Computed values

- Au7AgIn6Sn2 [Pmm2], neutral Au antisite on the In site (site 4 of 4), 32-atom host supercell, chemical potentials taken from the elemental phases: DFT (PBEsol) E_form 0.64 eV
- Y3PdNiCuAl3 [P3], neutral Pd antisite on the Al site, 27-atom host supercell, chemical potentials taken from the elemental phases: vdW-DF-C09 (remark: doubtful: it includes the strain energy of another functional's geometry) E_form -0.13 eV
- SrPtAl6 [P4/mmm], neutral H interstitial, 32-atom cell, from the pure elements: HSE06 hybrid DFT (remark: doubtful: it includes the strain energy of another functional's geometry) E_form 0.56 eV
- CaZrIr2 [P4/mmm], neutral Ca antisite on the Zr site, 32-atom host supercell, chemical potentials taken from the elemental phases: DFT-LDA (remark: doubtful: it includes the strain energy of another functional's geometry) E_form 2.05 eV